| Crystal | Space group | Case | Functional | Harmonic wavenumber [cm-1] |
|---|---|---|---|---|
| boron nitride (BN) | F4̄3m | hydrogen at an interstitial site next to the nitrogen vacancy, charge 0, C3v symmetry, local vibrational mode: the only one, mainly a stretch of B-H | HSE06 at r2SCAN's lattice | 3230 |